Calculated properties

r2SCAN+D3(BJ)-ATM predicts that ZrSnO4 (zirconium tin oxide) in I-4m2, no. 119 has a volume of 14.0 Å³ per atom.

HSE06 hybrid DFT gives the neutral Vac_Sn defect (site 1 of 3) in SnSi3 (tin silicide) in Pm, no. 6 (24-atom supercell) a density of states within about 0.4 eV of the Fermi level of 0.128 states/eV per atom.

DFT (PBEsol) predicts that the Zn_Ga defect (site 1 of 4) in Ga4Al4NP7 in P1, no. 1 (1/8 substitution) (remark: doubtful: it relaxed to a cell whose proportions differ from the given one's by over 8%) has a substitution energy of 0.97 eV.

optB88-vdW gives the (110) surface of Zr5Zn in P4/mmm (8.9 Å film) (remark: doubtful: it includes the strain energy of another functional's geometry) a surface energy of 1.61 J/m².

MACE-MPA-0 (machine-learned potential) gives In4AlP3SbAs in Cm a bulk modulus of 62 GPa.

HSEsol predicts that Ruddlesden-Popper Ba2ZrO4 has a theoretical widest gap near the Fermi level of 4.553 eV and a theoretical gap between filled and empty levels of 4.553 eV.

BEEF-vdW predicts that a neutral Ta vacancy (next to 4 Ru and 10 Ta) in Ta2Ru in Cmcm (36-atom cell) has a density of states within about 0.4 eV of the Fermi level of 0.799 states/eV per atom.

DFT (PBEsol) gives the Al_Fe defect in MnFePt2Ni4 intermetallic in C2/m, no. 12 (1/4 substitution) (remark: doubtful: it relaxed to a cell whose proportions differ from the given one's by over 8%) a density of states within about 0.4 eV of the Fermi level of 1.312 states/eV per atom, a spin polarisation near the Fermi level of -23.72 %, a net spin moment of the cell of 31.26 μB and a largest spin moment on one atom of 3.172 μB.

HISS gives the F_O defect (site 5 of 8) in SrUSe2O8 in P-1, no. 2 (1/16 substitution) a theoretical gap between filled and empty levels of 3.068 eV, a net spin moment of the cell of 1 μB and a largest spin moment on one atom of 0.151 μB.

HSE06 hybrid DFT predicts that the (110) surface of Cs3IrH6 (cesium iridium hydride) in Fm-3m, no. 225 (film 6.3 angstroms in thickness) has a surface energy of 0.23 J/m².

MACE-MPA-0 (machine-learned potential) gives the Sr_Rb defect in RbTe (rubidium telluride) in Pbam, no. 55 (1/16 substitution) a substitution energy of -0.98 eV.

r2SCAN meta-GGA gives a neutral Li interstitial in InB4Sb5 in Cm (30-atom cell, from the pure elements) a defect formation energy of 0.54 eV.